compound, symmetry, system, theory, remark, result
LaScAl2O6, P4/mmm, periodic 2/2 multilayer, r2SCAN, -, electron effective mass m* 0.95 m_0
MgCl2, -, "sheet, double layer, interlayer rotation 180°, Cl–Cl eclipsed across the interface", PBE+D4, -, ionisation energy 8.2 eV
CuPt-ordered Ga2AsSb, R3m, -, AM05, -, electronic DOS in a window of about ±0.4 eV centered on the Fermi energy 0.029 states/eV per atom
SnSSe, -, "sheet, parallel-stacked bilayer, Se on top of S", r2SCAN+D3(BJ), doubtful, CBM depth below vacuum 5.6 eV